DFT results

## GeSiN2O [Cm], -1% biaxial strain in the (001) plane
MACE-MPA-0 (machine-learned potential) results
strain energy: 2.370 meV atom⁻¹
avg. in-plane stress (+ = tension): -2.893 GPa

## InBP2 [P-4m2], under biaxial strain of +3% in the (001) plane
PBE results
strain energy: 14.81 meV atom⁻¹
avg. in-plane stress (+ = tension): 4.343 GPa

## W4Mo3 [C2/m], -0.75% strain applied along the [001] axis
PET-OMat-S (machine-learned potential) results
strain energy: 0.989 meV atom⁻¹
stress along the uniaxial loading direction (positive for tension): -2.650 GPa

## HfPtS4 [P2/m], under biaxial strain of +1.5% in the (100) plane
rVV10 results
strain energy: 3.854 meV atom⁻¹
avg. in-plane stress (+ = tension): 2.048 GPa

## SnBi2Te4 [I-4m2], +1% strain applied along the [001] axis
PBE results
strain energy: 0.810 meV atom⁻¹
stress along the uniaxial loading direction (positive for tension): 0.748 GPa

## Mg2SnSiN4 [I-4], +3% biaxial strain in the (100) plane
PBEsol results
strain energy: 13.40 meV atom⁻¹
avg. in-plane stress (+ = tension): 5.709 GPa

## GeBiSbTe4 [R3m], under biaxial strain of +1% in the (0001) plane
rev-vdW-DF2 results
strain energy: 1.283 meV atom⁻¹
avg. in-plane stress (+ = tension): 0.657 GPa

## Cs2LiGaH4F2 [C2/m], -1% strain applied along the [001] axis
PET-MAD-S 1.6 (machine-learned potential) results
strain energy: 0.297 meV atom⁻¹
stress along the uniaxial loading direction (positive for tension): -0.561 GPa